Computed values

crystal  case  functional  remark  result
the aqueous cleavage of the In-O bond of In(OH)2(H2O)-OGa(OH)2(H2O) (a cluster model of an oxide of In, Ga, Zn or Sn, such as IGZO or ITO) by H3PO4  3 further explicit waters, etchant at 1 mol/L, a path on which the metal first binds the new group  ωB97M-V/SMD//B3LYP-D4  this method missed its lab check; includes the metal's uptake of water; the metal may hold too few waters; forms with a further bridge, which can be much lower, were left out  E_el(intermediate) − E_el(separated reactants) with the bond intact and a new non-H2O ligand on the metal -179.6 kJ/mol; electronic energy of the indium–oxygen bond cleavage transition state (TS2) referenced to the infinitely separated reactants -134.2 kJ/mol; E_elec(PC) rel. to isolated reactants -167.8 kJ/mol
aqueous GaCl2(H2O)-OGa(OH)2(H2O) + H3PO4 reaction (Ga–O cleavage, Ga2O3 cluster model)  extra explicit waters: 3, etchant: 1 M, path: new group binds to the metal first  ωB97M-V/SMD//B3LYP-D4  this method missed its lab check; a structure keeps a stray imaginary mode; includes the metal's uptake of water; the metal may hold too few waters; forms with a further bridge, which can be much lower, were left out  E_el(intermediate) − E_el(separated reactants) with the bond intact and a new non-H2O ligand on the metal -107.5 kJ/mol